At the r2SCAN+rVV10 level, C8H8Br2 in P21/c shows an E_above_hull of 111 meV atom⁻¹, a cohesive energy of 4.68 eV atom⁻¹ and a crystallographic density D_x of 2.19 g cm⁻³.

At the r²SCAN level, Fr2HfTe3O12 in R-3m shows a volume of 15.5 A^3/atom.

According to r²SCAN, Ag2Mg2TeO6 in C2/m has an electronic band gap at the r2SCAN level without SOC of 1.62 eV.

According to r²SCAN, LaAg2 in Cmcm has a mean Bader basin volume V_Bader of La of 23.2 Å^3 and a mean Bader basin volume V_Bader of Ag of 23.3 Å^3.

According to r2SCAN shifted to the HSE06 gap, LaCeCu2O2Te2 in P4mm has an ordinary-ray index of refraction at a wavelength of 589 nm of 2.86 and a refractive index along the c axis at 589 nm of 2.82.

According to r2SCAN with spin–orbit coupling, KNa2PSe4 in P-421c has a split-off energy Δ_so of 0.20 eV, a spin-orbit-induced spin splitting in the valence band of 4 meV, a linear spin-splitting coefficient for holes of 0.10 eV Å and a spin splitting of the conduction band of 0.00 meV.

At the r²SCAN level, BiCuO3 in Pnma shows an average QTAIM charge of Bi of 1.95 e, an average QTAIM charge of Cu of 1.24 e and an average QTAIM charge of O of -1.06 e.

According to r²SCAN, Zr5PdBi3 in P63/mcm has a volume of 22.3 A^3/atom.